DFT results

Compound & Space group & Theory & Remark & Bulk-to-shear modulus ratio & Longitudinal wave velocity [km/s] & vt [km/s] & Average sound speed v_avg [km/s] & Debye temp. [K] & κph,min [W/m-K] \\
\hline
Ni(UO2)2(PO4)2·12H2O & P-1 & r2SCAN+U+rVV10 & - & 1.95 & 4.09 & 2.26 & 2.52 & 351 & 1.1 \\
Mn2VAl & Fm-3m, #225 & r2SCAN & metallic, and in good metals electrons carry most of the heat & 1.31 & 6.19 & 3.81 & 4.20 & 521 & 1.3 \\
KP4N7 & Pnma, #62 & r2SCAN & - & 1.41 & 8.99 & 5.43 & 6.00 & 785 & 2.1 \\
Ti2Se & C2/m, #12 & r2SCAN & metallic, and in good metals electrons carry most of the heat & 1.70 & 5.26 & 3.02 & 3.35 & 379 & 0.90 \\
Sn4AsTe7 & P-3m1, #164 & r2SCAN+rVV10 & metallic, and in good metals electrons carry most of the heat & 2.84 & 2.82 & 1.38 & 1.55 & 147 & 0.31 \\
Ca3Zn4Ge4 & Immm, #71 & r2SCAN & metallic, and in good metals electrons carry most of the heat & 1.47 & 4.93 & 2.94 & 3.26 & 355 & 0.81 \\
Sr4NiTaO8 & Cmmm, #65 & r2SCAN+U & - & 2.33 & 5.71 & 2.98 & 3.34 & 415 & 1.1 \\
Y2Au4GaAl3 & P-4m2, #115 & r2SCAN & metallic, and in good metals electrons carry most of the heat & 3.00 & 4.13 & 1.98 & 2.23 & 247 & 0.62 \\
MgCd2O3 & Cmc21, #36 & r2SCAN & - & 4.36 & 5.07 & 2.12 & 2.40 & 293 & 0.87 \\
LaCoIn2 & Cmcm, #63 & r2SCAN & metallic, and in good metals electrons carry most of the heat & 2.19 & 3.76 & 2.01 & 2.24 & 238 & 0.55 \\
ZrMnNiSi2 & I-4m2 & r2SCAN & metallic, and in good metals electrons carry most of the heat & 1.86 & 6.42 & 3.59 & 4.00 & 491 & 1.3 \\
La5Al & C2/m, #12 & r2SCAN & metallic, and in good metals electrons carry most of the heat & 1.51 & 2.89 & 1.71 & 1.90 & 172 & 0.33 \\
Ti3Pd2Pt3 & Immm, #71 & r2SCAN & metallic, and in good metals electrons carry most of the heat & 3.32 & 4.71 & 2.18 & 2.46 & 294 & 0.82 \\
C4H6FeO6 & P212121, #19 & r2SCAN+U+rVV10 & - & 2.46 & 5.03 & 2.58 & 2.89 & 413 & 1.3 \\
PdTi3Se6 & R-3, #148 & r2SCAN & metallic, and in good metals electrons carry most of the heat & 1.94 & 4.18 & 2.31 & 2.57 & 279 & 0.65 \\
CuSc2SbO6 & R3, #146 & r2SCAN & - & 2.66 & 6.46 & 3.23 & 3.63 & 472 & 1.4 \\